First-principles data

| Formula | System | Method | Remark | log10 of the reactive sticking coefficient at 300 °C, neglecting site blocking by the layer |
|---|---|---|---|---|
| loss of one H atom from adsorbed CH3CH2OH to the Ru(0001) surface, leaving CH3CH2O* and H*, at a CO precoverage of 9.8 per nm² | 1.02 nm² cell | harmonic transition-state theory on optB88-vdW//rev-vdW-DF2 | the same calculation in rev-vdW-DF2 missed its lab check on clean surfaces' barriers; the barrier may be too high, as the path starts above the reactants' lowest state; any barrier to entering the layer is left out | -2.8 |
| the reaction MoHCp(CO)3* → MoHCp(CO)2* + CO* on Mo(110) precovered with 9.1 NH per nm² | 1.75 nm² cell | harmonic transition-state theory on optB88-vdW//rev-vdW-DF2 | the same calculation in rev-vdW-DF2 missed its lab check on clean surfaces' barriers; the layer has a lower arrangement that the search missed; may be too fast, as any rise to the separated fragments isn't counted | 0.0 |